DFT results

formula, space group, case, functional, remark, result
(001) TaNb5Ru6 surface, Immm, film 12.6 angstroms in thickness, BEEF-vdW, doubtful: it includes the strain energy of another functional's geometry, surface energy 2.54 J/m2
TiIr4Zn2Ga, P4/mmm, "neutral titanium monovacancy (V_Ti), 32-atom supercell", PBEsol, -, density of states within about 0.4 eV of the Fermi level 0.392 states/eV per atom
InAl3P3As, Cm, "neutral P-on-Al antisite (site 3 of 3), 48-atom cell, from the pure elements", PET-OMat-S (machine-learned potential), -, formation energy 2.72 eV
Cu2HgSnS4, I-42m, "Au substituting for Hg, 1 in 4", LDA, -, calculated gap between filled and empty levels 0.000 eV
(101) Zr4Ru surface, I4/m, film 12.1 angstroms in thickness, r²SCAN+SOC, doubtful: it includes the strain energy of another functional's geometry, surface energy 2.00 J/m2
Fr2TaOCl5, I4mm, "tellurium on the chlorine site (Te_Cl) (site 2 of 2), 1/20 substitution", LDA, -, calculated gap between filled and empty levels 0.486 eV
ScTiP, P4/nmm, "(001) surface, 14.1 Å film", v2-sregTM, -, work function 2.56 eV
ordered Mg0.5Zn0.5S0.75Te0.25, Cm, -, HSE12, -, calculated band gap 2.50 eV
ordered GeSb2S1.5Te2.5, Cm, "indium on the germanium site (In_Ge) (site 2 of 2), 1/6 substitution", mBEEF, doubtful: it includes the strain energy of another functional's geometry, substitution energy -0.42 eV
(11-20) SrLaAg2Ge2 surface, P-3m1, film 4.5 angstroms in thickness, r²SCAN, -, calculated band gap 0.00 eV
CuAsSe2, Pnma, -, HSE06+D3(BJ), -, calculated smallest direct gap 0.977 eV
Ba3NbTi2O9, P-3m1, "neutral titanium monovacancy (V_Ti), 30-atom host supercell, chemical potentials taken from the elemental phases", PBEsol, -, formation energy 10.24 eV